Computed values

orthorhombic BaBr$_{2}$(001)/trigonal GeO$_{2}$(10-10) stack by r2SCAN+rVV10 → work of separation per unit area 0.32 J m⁻², shortest distance across the interface 2.31 Å, interface dipole potential -0.83 eV
trigonal SrZn$_{2}$As$_{2}$(0001) on top of orthorhombic BiF$_{3}$(100) by r2SCAN+rVV10 with HSE06 band edges (remark: this method missed its lab check) → conduction band offset ΔE$_{c}$ (positive if lower in BiF$_{3}$) -0.02 eV
TiAuZn$_{4}$ (space group P6/mmm) by r²SCAN → electric field gradient V$_{zz}$ at Au -21.0 ×10²¹ V/m², η$_{Q}$(Au) 0.01
TiO$_{2}$(110) (rutile structure) covered by Sb(0001) by r2SCAN+rVV10 → interface distance d$_{int}$ 2.54 Å